First-principles data

| Compound | Space group | Functional | Result |
|---|---|---|---|
| triclinic CuSn(NH$_3$)$_2$(OH)$_6$ | P$\bar{1}$ | r2SCAN+U+rVV10 | formation energy -0.94 eV per atom |
| hexagonal K$_3$Po$_2$S | P$\bar{6}$2m | r2SCAN+rVV10 | states at the Fermi level 0.42 per eV per atom |
| orthorhombic Ba$_2$Pd$_4$Al$_3$ | Cmce | r2SCAN | colour CIELAB (L*) 75; colour CIELAB (a*) 3; colour CIELAB (b*) 3; colour CIELAB (C*) 4 |
| La3AgMn4O12 | P2 | r2SCAN+U | electrons per atom (filled shells, Ag 4d) 9.9; band centre from the Fermi level (filled shells, Ag 4d) -1.87 eV; electrons per atom (filled shells, La 5d) 1.1; band centre from the Fermi level (filled shells, La 5d) -3.92 eV; electrons per atom (filled shells, La 4f) 0.2; band centre from the Fermi level (filled shells, La 4f) -2.96 eV |